DFT results

According to PBEsol, a neutral Ni vacancy defect (Vac_Ni) (site 1 of 2) in NiAgSO4F (space group P-1) (32-atom cell, from the pure elements) has a formation energy of 1.96 eV. At the r2SCAN level, an Ag atom occupying an Ir lattice site (Ag_Ir) (site 2 of 3) in Ir5V3 (space group Amm2) (1 in 20) shows a unit-cell edge length a of 4.337 Å, a b lattice parameter of 5.435 Å, a lattice parameter c of 9.366 Å, an average distance from the dopant site to its 12 nearest neighbors of 2.748 Å and a relative change in volume per atom of 0.567 %. According to r2SCAN-L, a 2D sheet of AlGeTe3 (space group P-31m) (2 layers) has an electron band mass of 0.25 m_0. At the PBEsol level, SnO2(100) surface (space group Pnma) (9.2 Å film) shows a surface formation energy of 0.83 J/m². At the HISS level, Zr3GaC (space group Cmcm) shows a V/N of 17.6 Å3/atom. According to PET-OMat-S (machine-learned potential), Ga4Cu3ZnEu2 (space group Cm) has a Voigt–Reuss–Hill shear modulus of 26.14 GPa, a modulus of elasticity (Hill average) of 69.24 GPa, a highest Γ-point phonon frequency of the simulation cell of 229.2 1/cm, an energy of mixing ΔE_mix (reference states: EuCu2Ga2 and EuZn2Ga2, both in space group P4/nmm) of 1.401 meV atom⁻¹, an isotropic Poisson ratio (VRH) of 0.324 and a longitudinal sound speed in the polycrystalline material of 3.678 km/s. According to HSE06, InAg4Au(100) surface (space group C2/m) (8.7 Å film) has a calculated energy band gap of 0.00 eV. According to LDA, AlCoIr2(11-20) surface (space group P3m1) (5.4 Å film) has an electronic DOS in a window of about ±0.2 eV centered on the Fermi energy of 1.339 states/eV per atom, an electron spin polarization in an energy window around E_F of -22.81 % and a largest single-site spin moment (m_max) of 1.333 Bohr magnetons. At the LDA level, a P atom occupying a Te lattice site (P_Te) (next to 3 Be and 1 Zn) in Zn2HgBe3Te6 (space group P3m1) (1 in 18) (remark: doubtful: it includes the strain energy of another functional's geometry) shows a ΔE_sub of 0.86 eV. According to HSE06, neutral As on the Al site (As_Al) in AlB2As3 (space group P3m1) (54-atom cell, from the pure elements) (remark: doubtful: it includes the strain energy of another functional's geometry) has a formation energy of 2.22 eV. Experiment gives undoped PdO (P42/mmc) an optical gap of 0.8 eV (298 K, Kramers-Kronig analysis). According to HSE03, a neutral O vacancy defect (Vac_O) in tetragonal PdO (32-atom cell) has a calculated width of the largest electronic gap close to E_F of 1.007 eV and a calculated energy gap between occupied and unoccupied states of 1.007 eV. According to HSE06, SrLiAs(010) surface (space group Pnma) (4.5 Å film) has an E_vac − E_CBM of 2.20 eV.